Calculated properties

The complex formed by N on a lattice site and Sn on a lattice site in diamond (carbon) (charge 0, spin 1/2, about Cs symmetry, nucleus: C with 4 C at 1.53 to 1.55 Å, 2.34 Å from the atom with the most spin, mean of 2 alike) was studied in DD-PBE0 on HSE06 geometries, where its isotropic ¹³C hyperfine coupling constant equals 40.5 MHz, its b(¹³C) (where A∥ = a + 2b) equals 3.61 MHz and its site spin magnetisation (Voronoi-cell integration) equals 0.034 electrons.
A Cu substitutional on Si in beta-carborundum (3C polytype, charge -1, spin 1, about C3v symmetry, nucleus: C with 4 Si at 1.87 to 1.90 Å, 4.8 Å from the atom with the most spin, mean of 3 alike) was studied in PBEsol on HSE06 geometries, where its isotropic ¹³C hyperfine coupling constant equals 1.92 MHz, its b(¹³C) (where A∥ = a + 2b) equals 1.22 MHz and its site spin magnetisation (Voronoi-cell integration) equals 0.020 electrons.